Crystal	System	Method	Remark	Log10 of an upper bound on the high-pressure rate constant in s⁻¹ (200 °C)	Log10 of an upper bound on the high-pressure rate constant in s⁻¹ (300 °C)	Log10 of an upper bound on the high-pressure rate constant in s⁻¹ (400 °C)
gas-phase reaction Ru(EtCp)(dmpd) → Ru(EtCp) + dmpd	dmpd: 2,4-dimethylpentadienyl	a collision-limit estimate on PBE0-D3(BJ)	not checked against measurements	-33.2	-23.6	-16.8
gas-phase reaction [ZnCl(OEt)]2 → 2 ZnCl(OEt)	-	a collision-limit estimate on PBE0-D3(BJ)	not checked against measurements	-0.6	2.9	5.4